PBEsol run on beta-carborundum, +1% biaxial strain parallel to (001), zero out-of-plane strain (remark: doubtful: the result may have an error that comes from the set-up or the analysis) finished: electron band mass = 0.30 m0 [expt.: unstrained SiC (zincblende, F-43m): electron mass 0.31 m_e]